| Compound | System | Functional | Remark | Result |
|---|---|---|---|---|
| the reaction Rh(CF3C(O)CC(CF3)O)(CO)2* → Rh(CO)2* + CF3C(O)CC(CF3)O* on Rh(211) | - | r2SCAN+rVV10//rev-vdW-DF2 | this method puts whole depositions too far uphill; the slab's lower magnetic state isn't used | energy of reaction with all species adsorbed separately -0.29 eV |
| Ge(001)-(2×1), bare except at the reaction site | reaction Al(CH3)2* → AlCH3* + CH3* (decomposition of an adsorbed fragment; the group's CH3 moves to a surface Ge atom that is three or more bonds from its site, and its Al atom bonds to a surface Ge atom that is two bonds from its site) at the two atoms of one dimer (Ge-Al(CH3)2 and Ge-CH3), lateral cell area of 2.56 nm² | rev-vdW-DF2//r2SCAN+rVV10 | not checked against measurements | reaction energy to the product, at the best site found -0.43 eV |
| step in which adsorbed CH2CHCHCH2 and adsorbed O react to give adsorbed CH2CHCHCH and adsorbed OH on Ir(100) | - | rev-vdW-DF2 | not checked against measurements | energy of reaction with all species adsorbed separately -0.32 eV |
| amorphous La2O3 | reaction La-O + HCl → La-Cl + H-O of one molecule with one La-O bond, lowest found in a search over such bonds | PBE0-D3(BJ) on r2SCAN+rVV10 geometries | the same calculation in r2SCAN+rVV10 missed its lab check on reaction energies; a learned potential made the glass; the search is unsure in glasses with a metal; the attacked bond doesn't fully break | energy change on reaction, starting from the free gas and the gas-free glass (negative when favoured) -3.01 eV |
| elementary step CH3C(CH2)NCCHN* → CH3C(CH)NCCHN* + H* at the Co/Si-terminated (110) surface of CoSi2 | - | r2SCAN+rVV10//rev-vdW-DF2 | not checked against measurements | energy of reaction with all species adsorbed separately -0.11 eV |
| cyclo[C(CH3)(SiH)CHCHCHCH]* → (MeCp)* + SiH* on the Si-terminated ZrSi2(021) surface (axes c < a < b) | - | RPBE//rev-vdW-DF2 | not checked against measurements | energy of reaction with all species adsorbed separately -0.69 eV |
| bare (111) surface of Cu2O | etch step HCl(g) → Cl (on 1 Cu) + H (on 1 O), with the surface's Cu-Cu formed, and Cu-Cu parted (HCl splitting its H-Cl bond, starting over Cu and O), 1.24 nm² slab model | HSE06-D3(BJ)//r2SCAN+rVV10 | not checked against measurements; the surface is metastable, as it has a lower form | energy of reaction (infinitely separated reactants to product) -1.97 eV |
| Si(100)-(2×1) slab fully H-capped at the dimers, one H per dimer atom | etch step Cl(g) → Cl (on its neighbour Si), with the surface's Si-Si parted (the first reaction of Cl• near the Si-Si back bond of (*Si)2(*SiH)SiCl), A = 1.18 nm² per surface cell | rev-vdW-DF2//r2SCAN+rVV10 | not checked against measurements; the path was followed in a higher electronic state; without the halogen atom's spin-orbit coupling | product energy with respect to the separated reactants -1.77 eV |